Calculated properties

Compound; Case; Theory; Remark; Result
thermal ALD of Rh on Rh(111) using RhCl3 and B2H6; doses: 10 Pa for 2 s then 100 Pa for 10 s, with 5 s purges; a mean-field microkinetic model on RPBE//rev-vdW-DF2 (worse than guessing on published processes); "this model missed its lab check; saturation is unsure, as dense layers rebuild the surface; unlimited, CVD-like growth from an endless supply of gas"; "net growth per cycle (GPC) of Rh at 300 °C 65 atoms/nm²; net growth per cycle (GPC) of Rh at 400 °C 980 atoms/nm²"
thermal ALD of RhSi on Si-terminated MnP-type RhSi(011) (b < a < c) using RhCl3 followed by SiHCl3 and then H2; doses: 10 Pa for 2 s then 100 Pa for 10 s then 100 Pa for 10 s, with 5 s purges; a mean-field microkinetic model on rev-vdW-DF2 (worse than guessing on published processes); "this model missed its lab check; growth from the precursor alone may be false; saturation is unsure, as dense layers rebuild the surface; unlimited, CVD-like growth from an endless supply of gas, off the film's composition; growth may be false, as a reactant would probably just condense"; "net growth per cycle (GPC) of Rh at 200 °C 18 atoms/nm²; net growth per cycle (GPC) of Si at 200 °C 1.3 atoms/nm²; net growth per cycle (GPC) of Rh at 300 °C 1700 atoms/nm²; net growth per cycle (GPC) of Si at 300 °C 2.4 atoms/nm²; net growth per cycle (GPC) of Rh at 400 °C 37000 atoms/nm²; net growth per cycle (GPC) of Si at 400 °C 33 atoms/nm²"